crystal, space group, case, functional, remark, result
tantalum niobium carbide TaNb2C3, P4/nmm, -, r2SCAN, -, formation enthalpy -0.71 eV per atom
ordered Hf0.2Zr0.8Zn, P4/mmm, -, HSE06, -, DOS near E_F (about ±0.2 eV) 0.162 states/eV per atom
silver indium hafnium sulfide AgInHfS3, Cmcm, "(110) face, 10.5 Å thick layer", r2SCAN, -, calculated E_g (direct) 1.136 eV
InGa5P2As4, Pmm2, "neutral P-on-As antisite (site 3 of 4), 24-atom cell, from the pure elements", HSE06, doubtful: it includes the strain energy of another functional's geometry, formation energy E_f -0.08 eV
Sr2GeS4, Fddd, -, LDA, -, conduction-band effective mass 0.63 m₀
intermetallic Ta5Mo3, C2/m, "point defect Zr_Ta (site 3 of 3), substitution level 1/15", HSE06, -, substitution energy E_sub 0.76 eV
(100) intermetallic SrPdAuSn2 surface, P4/nmm, 9.3 Å thick layer, HSE06, -, calculated bandgap energy 0.00 eV
(010) intermetallic MgAg5Ga6 surface, C2/m, 4.4 Å thick layer, PBEsol, -, surface energy γ 0.99 J/m2
calcium thallium bromide CaTlBr3, P21/m, "2D sheet, number of layers: 1", r²SCAN+rVV10, -, average nearest-neighbor distance 2.932 Å; z_max − z_min of the atomic positions 4.197 Å; a-axis length 4.222 Å; cell length b 11.86 Å
strontium scandium bismuth oxide Sr2ScBiO6, P21/c, "point defect Ba_Sr, substitution level 1/8", PBEsol, -, substitution energy E_sub 0.22 eV
(110) intermetallic Cr8Ru surface, I4/mmm, 18.1 Å thick layer, HSE12, -, DOS near E_F (about ±0.2 eV) 0.516 states/eV per atom
MoVSe2Te2, P-6m2, "Ga substituting for V, 1 in 4", PBEsol+DMFT, -, largest long-lived d-shell local moment in the paramagnetic state 0.990 Bohr magnetons; largest instantaneous d-electron local moment 1.990 Bohr magnetons